Calculated properties

Ba6Cd2In (Fmmm, #69) by r2SCAN meta-GGA → Wulff shape elongation 1.03, flatness of the equilibrium crystal shape 1.544, fraction of the Wulff shape covered by the predominant {hkl} family 38 %, mean surface energy of the equilibrium morphology 0.34 J/m^2, formation energy of a 5 nm nanoparticle -0.176 eV atom⁻¹, sphericity of the Wulff shape 0.86
ScHf5 (P-62m, #189) by r2SCAN meta-GGA → Wulff shape elongation 1.08, flatness of the equilibrium crystal shape 1, fraction of the Wulff shape covered by the predominant {hkl} family 42 %, mean surface energy of the equilibrium morphology 1.904 J/m^2, formation energy of a 5 nm nanoparticle 0.328 eV atom⁻¹, sphericity of the Wulff shape 0.96
Fe2TeO6 (P42/mnm, #136) by r2SCAN meta-GGA → Wulff shape elongation 1.37, flatness of the equilibrium crystal shape 1, mean surface energy of the equilibrium morphology 1.15 J/m^2, formation energy of a 5 nm nanoparticle -1.326 eV atom⁻¹, sphericity of the Wulff shape 0.93, proportion of the equilibrium crystal habit covered by {001} faces 3.3 %
CaIr6Si4 (P-6m2, #187) by r2SCAN meta-GGA → Wulff shape elongation 1, flatness of the equilibrium crystal shape 1.129, mean surface energy of the equilibrium morphology 2.09 J/m^2, formation energy of a 5 nm nanoparticle -0.575 eV atom⁻¹, sphericity of the Wulff shape 0.95
alpha-TiO (C2/m) by r2SCAN meta-GGA → Wulff shape elongation 1.03, flatness of the equilibrium crystal shape 1.01, fraction of the Wulff shape covered by the predominant {hkl} family 26.3 %, mean surface energy of the equilibrium morphology 1.46 J/m^2, formation energy of a 5 nm nanoparticle -2.613 eV atom⁻¹
La2Pt4ZnSi3 (P-4m2, #115) by r2SCAN+rVV10 → Wulff shape elongation 1.04, flatness of the equilibrium crystal shape 1, mean surface energy of the equilibrium morphology 1.486 J/m^2, formation energy of a 5 nm nanoparticle -0.909 eV atom⁻¹, sphericity of the Wulff shape 0.96
Na4CrO4 (P-1, #2) by r2SCAN meta-GGA → Wulff shape elongation 1.12, flatness of the equilibrium crystal shape 1.13, fraction of the Wulff shape covered by the predominant {hkl} family 26 %, mean surface energy of the equilibrium morphology 0.619 J/m^2, formation energy of a 5 nm nanoparticle -1.837 eV atom⁻¹, sphericity of the Wulff shape 0.90
V3AlC2 (P63/mmc, #194) by r2SCAN meta-GGA → Wulff shape elongation 1.17, flatness of the equilibrium crystal shape 1, fraction of the Wulff shape covered by the predominant {hkl} family 41 %, mean surface energy of the equilibrium morphology 2.39 J/m^2, formation energy of a 5 nm nanoparticle -0.399 eV atom⁻¹, sphericity of the Wulff shape 0.92
GdNi3 (R-3m) by r2SCAN meta-GGA → Wulff shape elongation 1, flatness of the equilibrium crystal shape 1.084, mean surface energy of the equilibrium morphology 1.76 J/m^2, formation energy of a 5 nm nanoparticle -0.130 eV atom⁻¹, sphericity of the Wulff shape 0.97
BaPt(PO4)2 (C2/m, #12) by r2SCAN+rVV10 → Wulff shape elongation 1.28, flatness of the equilibrium crystal shape 1.047, fraction of the Wulff shape covered by the predominant {hkl} family 32 %, mean surface energy of the equilibrium morphology 1.11 J/m^2, formation energy of a 5 nm nanoparticle -2.139 eV atom⁻¹, sphericity of the Wulff shape 0.92
CsRb2Sb2Cl9 (P-3m1) by r2SCAN+rVV10 → Wulff shape elongation 1, flatness of the equilibrium crystal shape 1.18, fraction of the Wulff shape covered by the predominant {hkl} family 43 %, mean surface energy of the equilibrium morphology 0.16 J/m^2, formation energy of a 5 nm nanoparticle -1.630 eV atom⁻¹, sphericity of the Wulff shape 0.90
Sc5Se2 (C2/c, #15) by r2SCAN+rVV10 → Wulff shape elongation 1.1, flatness of the equilibrium crystal shape 1.033, fraction of the Wulff shape covered by the predominant {hkl} family 14 %, mean surface energy of the equilibrium morphology 1.21 J/m^2, formation energy of a 5 nm nanoparticle -0.785 eV atom⁻¹, sphericity of the Wulff shape 0.96
Rb3CuSe2 (R-3c, #167) by r2SCAN+rVV10 → Wulff shape elongation 1.411, flatness of the equilibrium crystal shape 1, fraction of the Wulff shape covered by the predominant {hkl} family 51 %, mean surface energy of the equilibrium morphology 0.30 J/m^2, formation energy of a 5 nm nanoparticle -0.940 eV atom⁻¹, sphericity of the Wulff shape 0.90
Ti12AlSi3C8 (P63/mmc) by r2SCAN meta-GGA → Wulff shape elongation 1.31, flatness of the equilibrium crystal shape 1, fraction of the Wulff shape covered by the predominant {hkl} family 52.5 %, mean surface energy of the equilibrium morphology 2.39 J/m^2, formation energy of a 5 nm nanoparticle -0.683 eV atom⁻¹, sphericity of the Wulff shape 0.93
Ga2BiTe (I41/amd, #141) by r2SCAN+rVV10 (remark: with most of the surface rearranged) → Wulff shape elongation 1, flatness of the equilibrium crystal shape 1.06, fraction of the Wulff shape covered by the predominant {hkl} family 73 %, mean surface energy of the equilibrium morphology 0.43 J/m^2, formation energy of a 5 nm nanoparticle 0.041 eV atom⁻¹, sphericity of the Wulff shape 0.94
Ag2HgSnTe4 (I-42m, #121) by r2SCAN+rVV10 (remark: with most of the surface rearranged) → Wulff shape elongation 1, flatness of the equilibrium crystal shape 1.14, fraction of the Wulff shape covered by the predominant {hkl} family 49 %, mean surface energy of the equilibrium morphology 0.357 J/m^2, formation energy of a 5 nm nanoparticle -0.044 eV atom⁻¹, sphericity of the Wulff shape 0.93
MgTe2O5 (Pbcn, #60) by r2SCAN+rVV10 (remark: with most of the surface rearranged) → Wulff shape elongation 1.08, flatness of the equilibrium crystal shape 1.39, fraction of the Wulff shape covered by the predominant {hkl} family 57 %, mean surface energy of the equilibrium morphology 0.63 J/m^2, formation energy of a 5 nm nanoparticle -1.580 eV atom⁻¹, sphericity of the Wulff shape 0.911
Zr3RuO (Cmcm, #63) by r2SCAN meta-GGA → Wulff shape elongation 1.02, flatness of the equilibrium crystal shape 1.2, fraction of the Wulff shape covered by the predominant {hkl} family 24 %, mean surface energy of the equilibrium morphology 1.75 J/m^2, formation energy of a 5 nm nanoparticle -1.195 eV atom⁻¹, sphericity of the Wulff shape 0.94
LiHf3As4 (P2/c) by r2SCAN meta-GGA → Wulff shape elongation 1, flatness of the equilibrium crystal shape 1.01, mean surface energy of the equilibrium morphology 0.73 J/m^2, formation energy of a 5 nm nanoparticle -0.941 eV atom⁻¹, sphericity of the Wulff shape 0.82
SrHf(AsO4)2 (C2/m) by r2SCAN meta-GGA → Wulff shape elongation 1.13, flatness of the equilibrium crystal shape 1.52, fraction of the Wulff shape covered by the predominant {hkl} family 55 %, mean surface energy of the equilibrium morphology 0.71 J/m^2, formation energy of a 5 nm nanoparticle -2.298 eV atom⁻¹, sphericity of the Wulff shape 0.828
Zr5NbC5 (C2/m) by r2SCAN meta-GGA → Wulff shape elongation 1.07, flatness of the equilibrium crystal shape 1.07, fraction of the Wulff shape covered by the predominant {hkl} family 36 %, mean surface energy of the equilibrium morphology 1.69 J/m^2, formation energy of a 5 nm nanoparticle -0.651 eV atom⁻¹, sphericity of the Wulff shape 0.81
YRh2Ge2 (I4/mmm, #139) by r2SCAN meta-GGA → Wulff shape elongation 1, flatness of the equilibrium crystal shape 1.4, fraction of the Wulff shape covered by the predominant {hkl} family 40.9 %, mean surface energy of the equilibrium morphology 1.44 J/m^2, formation energy of a 5 nm nanoparticle -0.757 eV atom⁻¹, sphericity of the Wulff shape 0.93
Li2Ta3N5 (C2/m, #12) by r2SCAN meta-GGA → Wulff shape elongation 1.06, flatness of the equilibrium crystal shape 1.01, fraction of the Wulff shape covered by the predominant {hkl} family 22 %, mean surface energy of the equilibrium morphology 1.308 J/m^2, formation energy of a 5 nm nanoparticle -1.186 eV atom⁻¹, sphericity of the Wulff shape 0.87
Bi2Ga4O9 (Pbam) by r2SCAN+rVV10 → Wulff shape elongation 1.11, flatness of the equilibrium crystal shape 1.06, fraction of the Wulff shape covered by the predominant {hkl} family 25 %, mean surface energy of the equilibrium morphology 1.15 J/m^2, formation energy of a 5 nm nanoparticle -1.776 eV atom⁻¹, sphericity of the Wulff shape 0.92
Sn2As2Te5 (P-3m1, #164) by r2SCAN+rVV10 → Wulff shape elongation 1, flatness of the equilibrium crystal shape 1.95, fraction of the Wulff shape covered by the predominant {hkl} family 47 %, mean surface energy of the equilibrium morphology 0.268 J/m^2, formation energy of a 5 nm nanoparticle -0.032 eV atom⁻¹, sphericity of the Wulff shape 0.84
Co4GaGe3 (R3, #146) by r2SCAN meta-GGA → Wulff shape elongation 1.004, flatness of the equilibrium crystal shape 1, mean surface energy of the equilibrium morphology 1.41 J/m^2, formation energy of a 5 nm nanoparticle 0.051 eV atom⁻¹, sphericity of the Wulff shape 0.94
CaF (P4/nmm, #129) by r2SCAN+rVV10 → Wulff shape elongation 1.06, flatness of the equilibrium crystal shape 1, mean surface energy of the equilibrium morphology 0.57 J/m^2, formation energy of a 5 nm nanoparticle -3.070 eV atom⁻¹, sphericity of the Wulff shape 0.89
Y2TiN3 (Immm, #71) by r2SCAN meta-GGA → Wulff shape elongation 1.01, flatness of the equilibrium crystal shape 1.016, mean surface energy of the equilibrium morphology 1.04 J/m^2, formation energy of a 5 nm nanoparticle -1.676 eV atom⁻¹, sphericity of the Wulff shape 0.82
InNbO4 (P2/c) by r2SCAN meta-GGA → Wulff shape elongation 1.27, flatness of the equilibrium crystal shape 1.15, fraction of the Wulff shape covered by the predominant {hkl} family 36 %, mean surface energy of the equilibrium morphology 1.08 J/m^2, formation energy of a 5 nm nanoparticle -2.402 eV atom⁻¹, sphericity of the Wulff shape 0.90
chalcopyrite ZnSiP2 by r2SCAN+rVV10 → Wulff shape elongation 1.03, flatness of the equilibrium crystal shape 1, fraction of the Wulff shape covered by the predominant {hkl} family 48 %, mean surface energy of the equilibrium morphology 1.18 J/m^2, formation energy of a 5 nm nanoparticle -0.219 eV atom⁻¹, sphericity of the Wulff shape 0.94
Hf5NbC5 (C2/m, #12) by r2SCAN meta-GGA → Wulff shape elongation 1.07, flatness of the equilibrium crystal shape 1.06, fraction of the Wulff shape covered by the predominant {hkl} family 35 %, mean surface energy of the equilibrium morphology 1.838 J/m^2, formation energy of a 5 nm nanoparticle -0.693 eV atom⁻¹, sphericity of the Wulff shape 0.80
Sc5O7 (C2/m, #12) by r2SCAN meta-GGA → Wulff shape elongation 1.04, flatness of the equilibrium crystal shape 1.09, fraction of the Wulff shape covered by the predominant {hkl} family 34 %, mean surface energy of the equilibrium morphology 1.344 J/m^2, formation energy of a 5 nm nanoparticle -3.572 eV atom⁻¹, sphericity of the Wulff shape 0.91